DFT results

1. gas-phase reaction HN(CH3)2 + cyclo[OSiH2OSiH2OSiH2OSiH2] → CH3N(CH3)SiH2OSiH2OSiH2OSiH2OH, second reactant: a molecular model of a siloxane ring of four Si; surface modeled: silica: transition-state theory with Eckart tunneling on r2SCAN-D4//ωB97X-D3(BJ) (remark: not checked against measurements) log10 k at 100 °C (high-pressure limit, k in cm³ molecule⁻¹ s⁻¹) -27.2, log10 k at 200 °C (high-pressure limit, k in cm³ molecule⁻¹ s⁻¹) -24.7, log10 k at 300 °C (high-pressure limit, k in cm³ molecule⁻¹ s⁻¹) -23.0, log10 k at 400 °C (high-pressure limit, k in cm³ molecule⁻¹ s⁻¹) -21.7
2. Ga vacancy near the interface of Al2O3 on GaN(0001), depth 1.6 Å in GaN, interface 2 = N-polar (000-1) GaN meeting Al2O3, 4 N nearest neighbours: HSE06 (remark: one site in one model; a metastable level; the defect moves or rebonds away from this site; this method missed its lab check) EC − Et (+1/0, GaN) 2.05 eV, Fermi level above the amorphous Al2O3 VBM at which charge states +1 and 0 have equal formation energy 2.62 eV, trap level (+1/0) below EC of a-Al2O3 2.82 eV
3. tetragonal HfO2 (P42/nmc) whose O sites are 3.12% vacant, uncompensated, constrained to polar-phase (111) (ε_biaxial = +2%), own most stable orientation, Hf32O62 per cell: r2SCAN+rVV10 (remark: not checked against measurements; the tetragonal cell is distorted, and is tetragonal only on average) short lattice constant of the pseudocubic cell 5.055 Å, intermediate pseudocubic lattice parameter 5.077 Å, longest pseudocubic lattice constant 5.206 Å
4. CH3C(CH2)CH2_ads → TMM_ads + H_ads on the (0001) face of Ru, tmm: trimethylenemethane: optB88-vdW//rev-vdW-DF2 (remark: the same calculation in rev-vdW-DF2 missed its lab check) activation energy from the adsorbed reactant 0.30 eV